First-principles data

V2AuAl [#139] by r²SCAN -> DOS(EF) (with SOC) 0.49 per eV per atom
Ca2PtZn3Ga4 [#115] by r²SCAN -> DOS(EF) (with SOC) 0.39 per eV per atom
Hf3AsN [#63] by r²SCAN -> DOS(EF) (with SOC) 0.27 per eV per atom
RhAu2Bi8 [#12] by r2SCAN+rVV10 -> DOS(EF) (with SOC) 0.58 per eV per atom